Calculated properties

PBE+rVV10L predicts that MoTaW2 [P4/mmm] (on the lattice of TiTaW2) has a density of states within about 0.2 eV of the Fermi level of 0.383 states/eV per atom and a mean Fermi velocity of 7.619 10⁵ m/s.

PW91 gives hexagonal nickel(II) selenide [P6$_3$/mmc] a density of states within about 0.2 eV of the Fermi level of 0.613 states/eV per atom.